compound  space group  functional  density of states within about 0.2 eV of the Fermi level [states/eV per atom]  mean Fermi velocity [10⁵ m/s]
TiNi  P4/nmm  r2SCAN  1.210  1.996
AuPbSb  F-43m  HSE06  0.192  7.707